| crystal | method | computed smallest direct gap [eV] | hole mass (harmonic mean over directions) [m_e] |
|---|---|---|---|
| diindium pentatelluride(I) | HSE06+D3(BJ) | 1.523 | 0.335 |